## gallium antimonide, Va_{Ga}-Va_{Sb} complex, charge -2, atom: Ga with 4 Sb at 2.64 to 2.68 Å, 4.2 Å from the defect
r2SCAN ΔSCF results
remark: such values missed their lab check, which had only other elements; one k-point can split like atoms by about 0.3 eV
E_B(Ga 2p) − E_B(Ga 2p, perfect crystal): -0.60 eV
Ga 2p initial-state CLS vs. defect-free bulk: -0.58 eV
screening contribution to the Ga 2p binding-energy shift with respect to the pristine crystal: -0.02 eV

## amorphous oxide of In and Ga in the atomic ratio 1:2, Ga atom (with a share of the trapped electrons; neighbours O at 1.87, 1.88 and 1.90 Å; nearest metal In at 2.51 Å; 2.92 Å from the defect) at an O vacancy holding one H (charge -1; as H on metal; the missing O was bonded to 3 Ga; nearest metals Ga at 1.6 Å, Ga at 2.1 Å, Ga at 2.9 Å, In at 3.1 Å and In at 3.4 Å)
r2SCAN ΔSCF results
remark: not checked against measurements; a learned potential made the glass; metals trap two of the electrons, and in HSE06 such forms are almost never as stable as charge +1; includes a lasting rearrangement of the glass; without the cell's charged background, about 0.2 eV higher per unit of positive charge
Ga 2p binding energy relative to the average for gallium in the defect-free film: -0.07 eV

## gallium arsenide, Mg_{Ga}-Si_{As} complex, charge 0, atom: Ga with 1 Si at 2.38 Å and 3 As at 2.45 to 2.51 Å, 2.4 Å from the defect
HSE06 ΔSCF on r2SCAN geometries results
remark: such values missed their lab check, which had only other elements; one k-point can split like atoms by about 0.3 eV; less sure, as charge may have moved towards the hole
E_B(Ga 2p) − E_B(Ga 2p, perfect crystal): -0.24 eV

## amorphous In-Ga-Zn oxide (In:Ga:Zn = 1:4:1), Ga atom (with a share of the trapped electrons; neighbours O at 1.93, 1.93 and 1.94 Å; nearest metal Zn at 2.47 Å; 1.46 Å from the defect) at an O vacancy (charge 0; the missing O was bonded to 2 Ga and 1 Zn; nearest metals Zn at 1.3 Å, Ga at 1.5 Å, Ga at 2.9 Å, Ga at 3.2 Å and Ga at 3.3 Å)
LAK ΔSCF on r2SCAN geometries results
remark: not checked against measurements; a learned potential made the glass
Ga 2p binding energy relative to the average for gallium in the defect-free film: -0.15 eV